formula & space group & case & method & remark & result \\
\hline
orthorhombic scandium sesquiselenide (Sc2Se3) & Fddd & Zn_{Sc} center, site 16g at 0.12 0.12 0.04 & r2SCAN with HSE06 band edges & - & (0/1-) acceptor level above the valence band 0.01 eV; (0/1-) acceptor level below the conduction band 1.44 eV \\
wurtz-stannite Ag2ZnSiS4 & - & V_{Si} center & r2SCAN with HSE06 band edges & - & (2+/1+) double donor level above the valence band 0.47 eV; (2+/1+) double donor level below the conduction band 2.07 eV; (1-/2-) double acceptor level above the valence band 1.45 eV; (1-/2-) double acceptor level below the conduction band 1.09 eV; (2-/4-) transition level above the valence band 2.39 eV; (2-/4-) transition level below the conduction band 0.15 eV \\
monoclinic Ge1 Rb2 S3 & C2/m & Sb_{Ge} center & r2SCAN+rVV10 with HSE06 band edges & - & (1+/0) donor level above the valence band 1.64 eV; (1+/0) donor level below the conduction band 1.75 eV; (0/1-) acceptor level above the valence band 1.90 eV; (0/1-) acceptor level below the conduction band 1.50 eV \\
orthorhombic SrAu2SnSe4 (strontium gold tin selenide) & I222 & Al_{Sn} center & DFT-HSE06 & - & (0/1-) acceptor level above the valence band 0.04 eV; (0/1-) acceptor level below the conduction band 1.27 eV \\
monoclinic ordered BeSiAs1.5P0.5 & C2 & Be_{Si} center & r2SCAN with HSE06 band edges & further charges may be stable & (0/1-) acceptor level above the valence band 0.05 eV; (0/1-) acceptor level below the conduction band 1.56 eV; (1-/2-) double acceptor level above the valence band 0.19 eV; (1-/2-) double acceptor level below the conduction band 1.41 eV \\
trigonal BaSr2As2 (barium strontium arsenide) & P-3m1 & V_{As} center & r2SCAN+rVV10 with HSE06 band edges & further charges may be stable & (2+/1+) double donor level above the valence band 0.98 eV; (2+/1+) double donor level below the conduction band 1.05 eV \\
HT-clinoenstatite magnesium metasilicate & - & Mg_{Si} center & r2SCAN with HSE06 band edges & - & (1-/2-) double acceptor level above the valence band 3.21 eV; (1-/2-) double acceptor level below the conduction band 3.38 eV \\
tetragonal yttrium oxytelluride (Y2O2Te) & I4/mmm & F_{Te} center & DFT-HSE06 & - & (1+/0) donor level above the valence band 1.60 eV; (1+/0) donor level below the conduction band 0.05 eV \\
tetragonal Cu2MoSe4 (copper molybdenum selenide) & P-42m & H_{i} center & DD-RSH-CAM & further charges may be stable & (1+/0) donor level above the valence band 0.69 eV; (1+/0) donor level below the conduction band 0.92 eV \\
orthorhombic La2WO6 (lanthanum tungsten oxide) & Pmn2_1 & V_{O} center, site 2a at 0 0.01 0.54 & DFT-HSE06 & further charges may be stable & (2+/1+) double donor level above the valence band 3.54 eV; (2+/1+) double donor level below the conduction band 0.80 eV \\
HfZrO4 & Pc & Mg on Hf's site next to Mg on Hf's site, an ordered alloy & DFT-r2SCAN & the host may rearrange around Mg_Hf–Mg_Hf(0); the host may rearrange around Mg_Hf–Mg_Hf(-2) & (0/2-) transition level above the valence band 0.50 eV \\
trigonal ordered Cd0.5Zn0.5Se & P3m1 & F_{Se} center, site 1b at 1/3 2/3 0.85 & r2SCAN+rVV10 with HSE06 band edges & - & (1+/1-) transition level above the valence band 1.23 eV; (1+/1-) transition level below the conduction band 0.52 eV \\